crystal; symmetry; system; functional; result
GaSe; -; neutral Se-site vacancy in a sheet, 36-atom cell; PBE; "vertical distance between the top and bottom atoms 5.083 Å; mean outward NN displacement Δr around the defect -0.262 Å; displacement d_max of the most displaced host atom 0.316 Å"
GeAs; -; Al substituting for Ge (site 3 of 3) in a sheet, 5.56% Al; r2SCAN; "vertical distance between the top and bottom atoms 5.043 Å; mean distance between the dopant and its 4 nearest neighbours 2.493 Å; relative change in area per atom -0.360 %"
Se2Sn; -; neutral Se-site vacancy in a sheet, 36-atom cell; PBE; "vertical distance between the top and bottom atoms 3.363 Å; mean outward NN displacement Δr around the defect 0.329 Å; displacement d_max of the most displaced host atom 0.329 Å"
IIn2Sb; -; substitutional Se on the I site in a sheet, 11.1% Se; r2SCAN; "vertical distance between the top and bottom atoms 5.722 Å; mean distance between the dopant and its 3 nearest neighbours 2.721 Å; relative change in area per atom -3.204 %"
CuO; -; substitutional Bi on the Cu site in a sheet, 12.5% Bi; PBEsol; "vertical distance between the top and bottom atoms 1.430 Å; mean distance between the dopant and its 4 nearest neighbours 2.206 Å; relative change in area per atom 1.637 %"
NbS4W; -; substitutional P on the S site (next to 1 Nb and 2 W) in a sheet, 4.17% P; PBEsol; "vertical distance between the top and bottom atoms 3.146 Å; mean distance between the dopant and its 3 nearest neighbours 2.421 Å; relative change in area per atom 0.104 %"
SnGeBi4Se4Te4; -; neutral Te vacancy (site 4 of 4) in a sheet, 28-atom cell; PBEsol; "vertical distance between the top and bottom atoms 10.74 Å; mean outward NN displacement Δr around the defect -0.175 Å; displacement d_max of the most displaced host atom 0.398 Å"
Te2W; -; substitutional Nb on the W site in a sheet, 8.33% Nb; PBEsol; "vertical distance between the top and bottom atoms 4.199 Å; mean distance between the dopant and its 8 nearest neighbours 2.812 Å; relative change in area per atom 0.012 %"
ClCrO; -; neutral Cl-site vacancy in a sheet, 24-atom cell; PBEsol; "vertical distance between the top and bottom atoms 5.086 Å; mean outward NN displacement Δr around the defect 0.011 Å; displacement d_max of the most displaced host atom 0.091 Å"
GaS; -; neutral S-on-Ga antisite defect in a sheet, 36-atom cell; PBE; "vertical distance between the top and bottom atoms 5.310 Å; mean outward NN displacement Δr around the defect 0.157 Å; displacement d_max of the most displaced host atom 0.609 Å"
W2MoS4Se2; -; Fe substituting for W (next to 6 S) in a sheet, 25% Fe; r2SCAN; "vertical distance between the top and bottom atoms 3.405 Å; mean distance between the dopant and its 6 nearest neighbours 2.359 Å; relative change in area per atom 0.220 %"
CGe; -; neutral C-site vacancy in a sheet, 32-atom cell; PBEsol; "vertical distance between the top and bottom atoms 1.018 Å; mean outward NN displacement Δr around the defect -0.136 Å; displacement d_max of the most displaced host atom 0.775 Å"
BaClH; -; (100) thin film, about 9 Å thick, with Sr for the outermost Ba; PBEsol; "vertical distance between the top and bottom atoms 6.504 Å; distance from a substituted site to the nearest host atom in the film 2.356 Å"
Hf3S4Se2; -; substitutional Br on the S site (site 1 of 2) in a sheet, 12.5% Br; PBEsol; "vertical distance between the top and bottom atoms 3.254 Å; mean distance between the dopant and its 3 nearest neighbours 2.789 Å; relative change in area per atom -0.440 %"
MoTe2; -; Bi substituting for Mo in a sheet, 8.33% Bi; PBEsol; "vertical distance between the top and bottom atoms 4.236 Å; mean distance between the dopant and its 8 nearest neighbours 3.091 Å; relative change in area per atom 2.620 %"
GeS; -; neutral Ge-site vacancy in a sheet, 32-atom cell; r2SCAN; "vertical distance between the top and bottom atoms 2.893 Å; mean outward NN displacement Δr around the defect -0.036 Å; displacement d_max of the most displaced host atom 0.334 Å"
GeSe; -; substitutional Tl on the Ge site in a sheet, 5.56% Tl; PBEsol; "vertical distance between the top and bottom atoms 3.439 Å; mean distance between the dopant and its 3 nearest neighbours 3.045 Å; relative change in area per atom -0.052 %"
OSn; -; substitutional F on the O site in a sheet, 5.56% F; PBE; "vertical distance between the top and bottom atoms 2.473 Å; mean distance between the dopant and its 4 nearest neighbours 2.417 Å; relative change in area per atom -0.158 %"
Ga3H2P3; R3m; two-dimensional crystal, 2 layers; PBE+D3(BJ); "vertical distance between the top and bottom atoms 20.82 Å; average interlayer spacing 10.70 Å"
Se2Ta; -; neutral Ta-site vacancy in a sheet, 36-atom cell; PBE; "vertical distance between the top and bottom atoms 3.533 Å; mean outward NN displacement Δr around the defect 0.113 Å; displacement d_max of the most displaced host atom 0.142 Å"
Se4SnTi; -; substitutional Bi on the Se site (next to 1 Sn and 2 Ti) in a sheet, 6.25% Bi; PBEsol; "vertical distance between the top and bottom atoms 3.704 Å; mean distance between the dopant and its 3 nearest neighbours 2.884 Å; relative change in area per atom 3.664 %"
Ga5InS6; -; two-dimensional crystal; PBEsol; "vertical distance between the top and bottom atoms 4.704 Å; unit cell dimension a 6.250 Å; In–neighbour distance averaged over the 4 closest atoms 2.520 Å; Ga–neighbour distance averaged over the 4 closest atoms 2.368 Å"
HfSSe; -; neutral Hf-site vacancy in a sheet, under +2.4% of biaxial strain in its plane, 36-atom cell; PBEsol; "vertical distance between the top and bottom atoms 3.058 Å; mean outward NN displacement Δr around the defect 0.170 Å; displacement d_max of the most displaced host atom 0.437 Å"
S2Zr; -; neutral S-site vacancy in a sheet, 36-atom cell; PBEsol; "vertical distance between the top and bottom atoms 3.134 Å; mean outward NN displacement Δr around the defect 0.394 Å; displacement d_max of the most displaced host atom 0.394 Å"